Calculated properties

## tetragonal tin monoxide, neutral vacancy on the O sublattice, 32-atom cell, O-rich
rev-vdW-DF2 results
defect formation energy: 4.10 eV

## trigonal Ge1 Si1 in P-3m1, neutral vacancy on the Ge sublattice (next to 4 Ge), under -1.2% of biaxial strain in the (0001) plane, 32-atom cell, Si-rich
SevenNet-l3i5 (machine-learned potential) results
defect formation energy: 1.02 eV